1. AlH(C5H7O2) at the Al/Rh-terminated RhAl (110) surface, acac: acetylacetonate: rev-vdW-DF2 Bader net charge Q_ads 0.91 e, ΔΦ upon adsorption (1 adsorbate per 1.01 nm²) -1.59 eV, highest adsorbate normal-mode frequency (harmonic approximation) 3120 cm-1
2. two-atom system of uncharged P and Br in free space, lowest state found, referenced to the free atoms: scalar-relativistic CCSD(T) (remark: not checked against measurements) interaction energy at a separation of 1 Å 100.6 eV, interaction energy at a separation of 1.1 Å 66.97 eV, interaction energy at a separation of 1.2 Å 43.43 eV, interaction energy at a separation of 1.3 Å 27.21 eV, interaction energy at a separation of 1.4 Å 16.27 eV, interaction energy at a separation of 1.5 Å 9.029 eV